B2GP-PLYP-D3(BJ)//ωB97X-D3(BJ) gives the gas-phase dissociative electron attachment e⁻ + CHF2Br → CF2Br + H⁻ (remark: not checked against measurements) an E$_{th}$ (thermochemical, 0 K) of 3.66 eV.
PBE0-D3(BJ)//ωB97X-D3(BJ) gives the gas-phase dissociative electron attachment e⁻ + MgH(OMe) → Mg(OMe)⁻ + H (remark: not checked against measurements) an E$_{th}$ (thermochemical, 0 K) of 1.61 eV.
PBE0-D3(BJ)//ωB97X-D3(BJ) gives the gas-phase dissociative electron attachment e⁻ + Ru(EtCp)Et(CO)2 → RuEt(CO)2 + EtCp⁻ (remark: not checked against measurements) an E$_{th}$ (thermochemical, 0 K) of 2.01 eV.
r2SCAN-D4//ωB97X-D3(BJ) predicts that the gas-phase dissociative ionization e⁻ + Hdmae → CH2NMe2⁺ + CH2OH + 2 e⁻ (parent molecule: 2-dimethylaminoethanol) has an E$_{th}$ (thermochemical, 0 K) of 8.69 eV.
PBE0-D3(BJ)//ωB97X-D3(BJ) predicts that the gas-phase dissociative electron attachment e⁻ + Sc(NH2)2 → Sc(NH2) + NH2⁻ (remark: not checked against measurements) has an E$_{th}$ (thermochemical, 0 K) of 3.38 eV.
r2SCAN-D4//ωB97X-D3(BJ) predicts that the gas-phase dissociative ionization e⁻ + CH2FI → CH2F⁺ + I + 2 e⁻ has an E$_{th}$ (thermochemical, 0 K) of 11.41 eV.
B2GP-PLYP-D3(BJ)//ωB97X-D3(BJ) predicts that the gas-phase ion-pair formation e⁻ + CuCp(thf) → CuCp⁻ + THF⁺ + e⁻ (thf: tetrahydrofuran) (remark: not checked against measurements; a structure keeps a stray imaginary mode) has an E$_{th}$ (thermochemical, 0 K) of 9.72 eV.
B2GP-PLYP-D3(BJ)//ωB97X-D3(BJ) gives the reaction HfOCl$_{2}$(g) + e⁻ → HfCl$_{2}$⁺(g) + O⁻(g) + e⁻ (remark: not checked against measurements) an E$_{th}$ (thermochemical, 0 K) of 13.44 eV.